Computed values

r²SCAN + SOC run on HgZnS2 (Pmc2_1, orthorhombic) finished: spin splitting ΔEVB = 0.00 meV, k-linear spin-splitting coefficient of the valence band = 0.13 eV Å, conduction-band spin splitting Δc = 0.00 meV, conduction-band spin-splitting constant α = 0.07 eV Å
r2SCAN run on Pd5Pt4Au (P4/mmm, tetragonal) finished: shortest Pd–Pt bond length = 2.77 Å, NN Au–Au separation = 2.78 Å
r²SCAN+rVV10 run on KNdSiSe4 (P2_1, monoclinic) finished: ΔHf = -1.45 eV atom⁻¹
r2SCAN run on Ti6ZnBi (Pm-3, cubic) finished: elastic modulus c11 = 188 GPa, elastic modulus c12 = 60.4 GPa, elastic modulus c44 = 44.6 GPa
r²SCAN+rVV10 run on Sc2Te3 (R-3) finished: energy above the ground-state hull = 0.0 meV per atom, crystal binding energy relative to isolated atoms = 4.63 eV atom⁻¹, density = 5.24 g cm⁻³, formation energy per atom including spin-orbit coupling = -1.433 eV atom⁻¹; vs experiment: Sc2Te3 (phase not stated): cohesive energy = 4.38 eV per atom (heats of formation), density = 5.29 g/cm³
r2SCAN run on Ca3Pt4Ga4 (I-43m, cubic) finished: shortest Pt–Ga bond length = 2.37 Å, shortest Ca–Ga bond length = 3.15 Å
r2SCAN run on La4RhSn (P2_1/m, monoclinic) finished: ΔHf = -0.64 eV atom⁻¹
r2SCAN run on MgCoSb (R-3m, rhombohedral) finished: free-carrier plasma frequency = 2.80 eV, root mean square (RMS) electron velocity on the Fermi surface = 3.42 ×10⁵ m/s, ρ0λ product = 23.4 ×10⁻¹⁶ Ω m², lowest plasma frequency ωp = 2.76 eV, ωp,max = 2.87 eV, resistivity–mean free path product along the best axis = 22.5 ×10⁻¹⁶ Ω m²
r²SCAN+rVV10 run on Ba5Hg2Sb4O2 (C2/m, monoclinic) finished: oxygen electric field gradient (Vzz) = 1.70 ×10²¹ V/m², O-site field-gradient asymmetry parameter = 0.08, O NQCC (absolute value) = 1.05 MHz, highest ν_NQR(O) = 0.315 MHz
r2SCAN run on Mg2ZrAg3 (P4/mmm, tetragonal) finished: magnetization M = 0.00 μB per atom
HSE06 run on RbK3Zn2Sn2 (Pm) finished: theoretical Eg^dir = 0.96 eV, theoretical SOC-corrected band gap = 0.65 eV, theoretical minimum direct band gap with spin-orbit coupling = 0.97 eV
r²SCAN+rVV10 shifted to the HSE06 gap run on BaYAuTe3 (Cmcm, orthorhombic) finished: theoretical energy difference ΔE (absorption onset minus band gap) = 0.69 eV, direct absorption onset at α = 10 μm⁻¹ = 2.70 eV, α_direct at λ = 589 nm = 3.4 per μm, ideal PCE at 0.5 μm absorber thickness (direct transitions only) = 18.4 %
r2SCAN run on Ti2VAl (Cmcm) finished: Im ε_inter at ħω = 0.5 eV = 45, Im ε_inter at ħω = 0.75 eV = 35, Im ε_inter at ħω = 1 eV = 28, Im ε_inter at ħω = 1.25 eV = 26, Im ε_inter at ħω = 1.5 eV = 26, Im ε_inter at ħω = 2 eV = 26
r2SCAN run on AuZr6N4 (Cmcm, orthorhombic) finished: 400–700 nm absorption cross section per volume of a sphere in water in the small-particle limit = 21 μm²/μm³, 700–1350 nm absorption cross section per volume of a sphere in water in the small-particle limit = 5.2 μm²/μm³
r2SCAN run on Cs3K(SeO3)2 (P-3m1, trigonal) finished: 5p-projected electron count per Cs site in the occupied bands = 6.0, barycentre of the filled part of the Cs 5p band referenced to the valence band edge Ev = -6.83 eV, 3p-projected electron count per K site in the occupied bands = 6.0, barycentre of the filled part of the K 3p band referenced to the valence band edge Ev = -11.93 eV, 4p-projected electron count per Se site in the occupied bands = 2.2, barycentre of the filled part of the Se 4p band referenced to the valence band edge Ev = -4.35 eV
r²SCAN+rVV10 run on Tl3La2USe6 (C2/m) finished: electron effective mass along a direction 6° from [100] = 0.95 m_e, conduction-band effective mass along b = 1.3 m_e, electron mass 6° off the ab-plane normal = 2.9 m_e
r²SCAN+rVV10 run on LiTlZrSe3 (P2_1/m, monoclinic) finished: mean net atomic charge of Li from Bader analysis = 0.86 e, mean net atomic charge of Tl from Bader analysis = 0.62 e, mean net atomic charge of Zr from Bader analysis = 2.04 e, mean net atomic charge of Se from Bader analysis = -1.17 e
r²SCAN+rVV10 run on UH2I2Cl2 (C2/m, monoclinic) finished: U spin moment magnitude (with SOC) = 1.74 μB, net μ_spin (SOC) = 1.89 μB per formula unit
r2SCAN run on NdAuIn (P-62m) finished: 5p-projected electron count per In site in the occupied bands = 2.3, EF-referenced center of mass of the occupied In 5p partial DOS = -2.53 eV
r2SCAN run on TmRuB2 (Pnma, orthorhombic) finished: compression modulus = 203 GPa
r2SCAN run on Sr2Cu3AuGa4 (P-4m2) finished: CIE 1976 lightness = 88, a* (CIELAB colour) = -1, b* (CIELAB color) = 6, C* value in CIELAB color space = 6
HSE06 run on Cr2O5 (Cmcm, orthorhombic) finished: theoretical band gap Eg = 3.05 eV
r²SCAN+rVV10 run on Ga7AlSb8 (F-43m) finished: E(VB) − E(VB−1) = 0.00 eV
r2SCAN run on Sr3Ni2Rh7 (R-3m, rhombohedral) finished: magnetization M = 0.00 μB per atom
r2SCAN run on Hf3Pd2PtGa3 (P-6, hexagonal) finished: ΔHf = -0.86 eV atom⁻¹
r2SCAN run on Ca2GaNbO6 (C2/m, monoclinic) finished: ΔHf = -2.96 eV atom⁻¹
r²SCAN+U run on CaLaCrSnO6 (Pc, monoclinic) finished: pressure coefficient of the band gap dE_g/dP = 19.6 meV/GPa, theoretical volumetric deformation potential of the energy gap = -3.48 eV, theoretical direct-gap volume deformation potential aV = -3.40 eV, slope of ln(magnetic moment) vs. ln(volume) = 0.14, modulus of hydrostatic compression = 177 GPa
r2SCAN run on Nb6P2N (C2/m, monoclinic) finished: ⟨ε2^inter⟩ (800–2500 nm) = 45
r2SCAN run on HfVIr (Imma, orthorhombic) finished: mean atomic volume = 16.1 Å³ per atom
r²SCAN+rVV10 shifted to the HSE06 gap run on RaPb2Br6 (P-31m) finished: static index of refraction (electronic only) = 1.97, high-frequency dielectric constant ε∞ = 3.90, RI at 589 nm = 2.05, long-wavelength birefringence = 0.015, birefringence Δn at 589 nm = 0.018, constringence = 18
r2SCAN run on Pd4In3Sn (Im-3m, cubic) finished: palladium electric field gradient (Vzz) = 0.74 ×10²¹ V/m², Pd-site field-gradient asymmetry parameter = 0.00, Pd NQCC (absolute value) = 11.9 MHz, highest ν_NQR(Pd) = 3.56 MHz, indium electric field gradient (Vzz) = 2.77 ×10²¹ V/m², In-site field-gradient asymmetry parameter = 0.00
r2SCAN run on LiPSeS2 (C2/m, monoclinic) finished: me* = 1.30 m_e